DFT results

When unstrained BeTe (F-43m) is measured, the band gap is 2.8 eV (indirect). According to WC, zinc-blende beryllium telluride (under biaxial strain of -1.2% in the (110) plane) has a calculated band-gap energy of 1.7 eV.

According to DFT (PBEsol), rhombohedral Hf2Mn3Fe [No. 166] (+1% axial strain in the [0001] direction) has an average transverse strain of -0.335 %.